First-principles data

Crystal	Space group	Case	Functional	Result
NbTi3O8	Cm	P-on-O substitution (P_O) (site 3 of 8), sublattice concentration 1/24	DFT (r2SCAN)	ΔE_sub 6.4 eV
In3PSb2	P-3m1	-	DFT (r2SCAN)	DOS within ~0.4 eV of EF 0.459 states/eV per atom